gas-phase reaction e + IrF(CO)₃ → Ir(CO)₃ + F⁺ + 2e by ωB97M-V//ωB97X-D3(BJ) (remark: not checked against measurements) -> thermochemical reaction threshold ΔE(0 K) 22.16 eV
a free-standing (010) film of 6 cation layers cut from polar orthorhombic (Pca21) Hf0.5Zr0.5O2, polar axis c, Hf and Zr in alternate planes, at -1.5% biaxial strain, bare by r2SCAN+rVV10 (remark: not checked against measurements) -> mean bond length in cation plane 1 from each surface, averaged over both sides 2.081 Å, mean bond length in cation plane 2 from each surface, averaged over both sides 2.126 Å, mean bond length in cation plane 3 from each surface, averaged over both sides 2.133 Å
Zn–Ge pair (neutral atoms, isolated), most stable electronic state found by scalar-relativistic r2SCAN -> energy spacing of the two most stable electronic configurations identified at an interatomic distance of 1.1 Å 0.15 eV, energy spacing of the two most stable electronic configurations identified at an interatomic distance of 1.2 Å 0.58 eV, energy spacing of the two most stable electronic configurations identified at an interatomic distance of 1.3 Å 0.95 eV
bare NiSi(010), in the setting Pnma, whose b is the shortest axis versus amorphous SiO2 with 4.1 OH per nm², initial uptake of MoCl5 after the inhibitor aniline (100 Pa; a full layer wherever it stays), precursor pressure at the surface 10 Pa by transition-state theory on optB88-vdW//r2SCAN+rVV10 (no better than guessing on published processes) (remark: r2SCAN+rVV10 missed its lab check on sticking probabilities; first steps on ideal surfaces, not a film's selectivity; one patch of a glass that a learned potential made; the limits are for a further step that takes 1 s or no time; the slab has a lower form; this approach missed its lab check on selectivity; uptake on NiSi(010) is rough; uptake on SiO2 may be too low) -> lower-bound log₁₀ uptake-rate ratio, NiSi(010)/SiO₂, at 400 °C -1.4, lower-bound log₁₀ uptake-rate ratio, NiSi(010)/SiO₂, at 550 °C -3.7, upper-bound log10 uptake-rate ratio NiSi(010)/SiO₂ at 400 °C 0.4, upper-bound log10 uptake-rate ratio NiSi(010)/SiO₂ at 550 °C 1.0
β-Ga₂O₃, Au(Ga), 4i Wyckoff site, 6 O neighbours, mean distance 2.00 Å by DD-RSH-CAM -> d_min(Au–O), q = +2 1.95 Å, Δr(Au) from the lattice site, q = +2 0.07 Å, d_min(Au–O), q = +1 1.97 Å, Δr(Au) from the lattice site, q = +1 0.06 Å, d_min(Au–O), q = 0 1.97 Å, Δr(Au) from the lattice site, q = 0 0.06 Å
the reaction CH3N* → CH3* + N* on Si-terminated tetragonal WSi2(112) by rev-vdW-DF2 -> C–N distance in the transition state, breaking bond 2.05 Å, abs(ν_imag) at the TS, rigid slab 578 cm^-1, net Bader charge on the adsorbate in the activated complex -1.73 e, zero-point vibrational energy correction to the forward reaction barrier -0.13 eV
anatase TiO₂:Ga,Mo (2 Ga and 1 Mo at Ti sites, 8-formula-unit cell), energetically most favorable arrangement found, stress-free monoclinic cell (Cm) by r2SCAN+rVV10 (remark: not checked against measurements) -> fraction of O character at the top of the valence band 0.96, fraction of Ti character at the bottom of the conduction band 0.49, fraction of Mo character at the bottom of the conduction band 0.34, fraction of O character at the bottom of the conduction band 0.13
gas-phase reaction CH3CH(CH3)NHCCH → CH3CHCH3 + CHCNH by ωB97M-V//PBE0-D3(BJ) (remark: not checked against measurements) -> heat of reaction, ΔH, at 298 K 284.3 kJ/mol